DFT results

compound; system; functional; remark; log10 of the equilibrium site occupancy (fraction of sites) by the intact molecule at 250 °C, neglecting reactions
dried a-SiO2 with strained, exposed Si sites and 1.4 free OH/nm²; tricarbonyl(trimethylenemethane)ruthenium adsorbed, surface cell area 1.45 nm², p = 10 Pa; transition-state theory on rev-vdW-DF2//r2SCAN+rVV10; "not checked against measurements; one patch of a glass that a learned potential made; the slab has a lower form"; -9.2